DFT results

| Crystal | Space group | Theory | Atomic volume [Å³/atom] |
|---|---|---|---|
| hexagonal SnMnZr | #189 | GGA-PBE | 19.8 |